Calculated properties

Q: What does hybrid DFT (HSE06) give for Zr substituting for Hf (Zr_Hf) in δ-hafnium(III) nitride (1/27 substitution)?
A: The density of states within about 0.4 eV of the Fermi energy is 0.247 states/eV per atom.

Q: What does DFT (LDA) give for the (101̄0) facet of Zr₃RuRh₂ (P3̄m1) (11.9 Å thick film)?
A: The density of states within about 0.2 eV of the Fermi energy is 0.826 states/eV per atom.

Task: estimate the MACE-MPA-0 (machine-learned potential) result for the (101) facet of Co₅Ga₄Al (P4/mmm) (8.3 Å thick film).
Answer: surface formation energy 2.2 J/m^2

Task: estimate the DFT-PBEsol result for the (100) surface of Y2Cu2Ga (Immm) (8.2 Å film).
Answer: surface formation energy 1.4 J/m^2

Q: What does MACE-MPA-0 (machine-learned potential) give for ScZrBi (P4/nmm)?
A: The formation energy is -0.5 eV atom⁻¹.

Task: estimate the DFT-PBEsol result for the (001) surface of Nb4InTe4Se4 (F-43m) (5.5 Å film).
Answer: surface formation energy 0.4 J/m^2

Task: estimate the SOGGA result for Ni substituting for Pt (site 1 of 3) in Sr2Pt4Ga3As (C222) (1 in 12) (remark: doubtful: it includes the strain energy of another functional's geometry).
Answer: substitution energy 1.0 eV

Q: What does DFT (r2SCAN) give for Pb substituting for Sn (Pb_Sn) in CoSn₂ (cobalt distannide) (I4/mcm) (1/16 substitution)?
A: The a-axis lattice constant is 6.325 Å, the unit cell dimension c is 5.454 Å, the average bond length at the dopant site (15 nearest neighbors) is 3.171 Å and the volume change per atom is 0.935 %.

Task: estimate the DFT (LDA) result for TiVCoAl (F-43m).
Answer: largest single-site spin moment (m_max) 1.907 μ_B

Task: estimate the DFT (r2SCAN) result for TiVAs (P4/nmm).
Answer: density of states within about 0.2 eV of the Fermi energy 0.744 states/eV per atom

Task: estimate the hybrid DFT (HSE06) result for V substituting for W in RbWCl6 (R-3m) (1 in 4).
Answer: spin polarisation of the electronic states near the Fermi level 99.83 %, total magnetic moment per cell 3 μ_B and largest single-site spin moment (m_max) 1.004 μ_B

Q: What does hybrid DFT (HSE06) give for a neutral Ga-on-Co antisite (Ga_Co) in Co₂Ga₂Sn (P3̄m1) (calculated in a cell of 30 atoms)?
A: The density of states within about 0.4 eV of the Fermi energy is 0.323 states/eV per atom.

Q: What does DFT-PBEsol give for Pd substituting for Si (Pd_Si) in Heusler MnFe₂Si (1/8 substitution)?
A: The substitution energy is 2.9 eV.

Q: What does mBEEF give for the (110) facet of InSn₂Sb (I4̄2d) (9.3 Å thick film) (remark: doubtful: the k-mesh, or the interpolation on it, may be too coarse)?
A: The E_vac − EF is 4.3 eV.

Q: What does DFT (r2SCAN) give for the (001) surface of LiAlH4 (I41/a) (5.2 Å film)?
A: The conduction band minimum below the vacuum level is 1.8 eV.

Task: estimate the HISS result for the (110) facet of Zr₄NiZn₃ (P4/mmm) (11.5 Å thick film).
Answer: computed bandgap 0.0 eV

Task: estimate the WC result for the (010) facet of PbN₃Br (Pnma) (6.3 Å thick film).
Answer: ionization potential (IP) 6.0 eV

Q: What does hybrid DFT (HSE06) give for the (110) facet of Ti₄NiZn (P4/mmm) (8.4 Å thick film)?
A: The density of states within about 0.2 eV of the Fermi energy is 0.479 states/eV per atom, the spin polarisation of the electronic states near the Fermi level is 1.58 % and the largest single-site spin moment (m_max) is 1.276 μ_B.

Task: estimate the hybrid DFT (HSE06) result for the (010) facet of CdSbO₂Cl (P2₁/m) (12.0 Å thick film).
Answer: conduction band minimum below the vacuum level 3.0 eV

Q: What does TASK give for Na₂CoF₂Cl₂ (C2/m)?
A: The computed ε(lowest unoccupied) − ε(highest occupied) is 1.020 eV.

Q: What does DFT (r2SCAN) give for Ti₂WSi₂ (P4/mbm)?
A: The vt (polycrystal) is 4.098 km/s and the elastic Debye temperature θD is 551.9 K.

Q: What does DFT (r2SCAN) give for Lu2ScAlO6 (R3)?
A: The a-axis lattice constant is 5.321 Å and the unit cell dimension c is 15.51 Å.

Task: estimate the r2SCAN+D4 result for the (101̄0) facet of Cs₃Rb₂AuBi₂ (R3̄m) (5.5 Å thick film).
Answer: conduction band minimum below the vacuum level 1.7 eV

Q: What does DFT (LDA) give for the (100) facet of MgZn₄Se₄Te (Imm2) (8.2 Å thick film) (remark: doubtful: it includes the strain energy of another functional's geometry)?
A: The surface formation energy is 0.6 J/m^2.

Q: What does DFT (r2SCAN) give for In₃GaAs₂SbP (C2)?
A: The formation energy is -0.3 eV atom⁻¹.

Task: estimate the DFT (r2SCAN) result for the (110) facet of Mg₄AgIn₅ (P4/mmm) (4.5 Å thick film).
Answer: computed bandgap 0.0 eV

Task: estimate the HSE12s result for ZrPdSn (Pnma).
Answer: density of states within about 0.4 eV of the Fermi energy 0.558 states/eV per atom

Q: What does r2SCAN+SOC give for the (101) surface of Y2Sb (P4/nmm) (11.7 Å film)?
A: The density of states within about 0.2 eV of the Fermi energy is 1.166 states/eV per atom.

Q: What does DFT (LDA) give for Li substituting for Ag (Li_Ag) in AgCu₆ (I4/mmm) (1/5 substitution)?
A: The density of states within about 0.4 eV of the Fermi energy is 0.275 states/eV per atom.

Task: estimate the hybrid DFT (HSE06) result for the (110) facet of TiVRhGa (F4̄3m) (10.8 Å thick film).
Answer: computed bandgap 0.0 eV

Q: What does DFT-PBEsol give for Ba₂Al₃GaO₈ (P3)?
A: The formation energy is -2.9 eV atom⁻¹.

Task: estimate the LAK result for a neutral Si-on-Pt antisite in PtNi2Si3 (R3m) (24-atom cell, from the pure elements) (remark: doubtful: it includes the strain energy of another functional's geometry).
Answer: E_f 0.7 eV